r2SCAN with spin–orbit coupling predicts that C30H22 (P-1) has a valence spin splitting of 0.00 meV, a valence spin splitting coefficient α of 0.00 eV Å, a conduction spin splitting of 0.00 meV and a conduction spin splitting coefficient α of 0.00 eV Å.

r2SCAN with spin–orbit coupling gives KAgSeF6 (No. 149) a valence spin splitting of 0.00 meV, a conduction spin splitting of 0.00 meV and a conduction spin splitting coefficient α of 0.08 eV Å.

r2SCAN with spin–orbit coupling predicts that ordered KNaPS3 (No. 12) has a valence spin splitting of 0.00 meV, a valence spin splitting coefficient α of 0.00 eV Å, a conduction spin splitting of 0.00 meV and a conduction spin splitting coefficient α of 0.00 eV Å.

r2SCAN with spin–orbit coupling predicts that KGeBrF2 (No. 11) has a valence spin splitting of 0.00 meV, a valence spin splitting coefficient α of 0.00 eV Å, a conduction spin splitting of 0.00 meV and a conduction spin splitting coefficient α of 0.00 eV Å.

r2SCAN with spin–orbit coupling gives Bi2WO6 (No. 36) a valence spin splitting of 7 meV and a conduction spin splitting of 290 meV.

r2SCAN with spin–orbit coupling predicts that Cs2MoO2S2 (No. 14) has a valence spin splitting of 0.00 meV, a valence spin splitting coefficient α of 0.00 eV Å, a conduction spin splitting of 0.00 meV and a conduction spin splitting coefficient α of 0.00 eV Å.

r2SCAN with spin–orbit coupling gives Na2BaCeCl8 (P2/m) a valence spin splitting of 0.00 meV, a valence spin splitting coefficient α of 0.00 eV Å, a conduction spin splitting of 0.00 meV and a conduction spin splitting coefficient α of 0.00 eV Å.

r2SCAN with spin–orbit coupling predicts that Sn2SiF8 (No. 12) has a valence spin splitting of 0.00 meV, a valence spin splitting coefficient α of 0.00 eV Å, a conduction spin splitting of 0.00 meV and a conduction spin splitting coefficient α of 0.00 eV Å.

r2SCAN with spin–orbit coupling predicts that W2MoSe2S4 (No. 187) has a valence spin splitting of 0.00 meV and a conduction spin splitting of 26 meV.

r2SCAN with spin–orbit coupling predicts that K2Li2ThO4 (C2/m) has a valence spin splitting of 0.00 meV, a valence spin splitting coefficient α of 0.00 eV Å, a conduction spin splitting of 0.00 meV and a conduction spin splitting coefficient α of 0.00 eV Å.

r2SCAN with spin–orbit coupling predicts that RbLiBr2 (Cmcm) has a valence spin splitting of 0.00 meV, a valence spin splitting coefficient α of 0.00 eV Å, a conduction spin splitting of 0.00 meV and a conduction spin splitting coefficient α of 0.00 eV Å.

r2SCAN with spin–orbit coupling predicts that BaAu2F8 (No. 82) has a valence spin splitting of 16 meV, a valence spin splitting coefficient α of 0.07 eV Å, a conduction spin splitting of 6 meV and a conduction spin splitting coefficient α of 0.05 eV Å.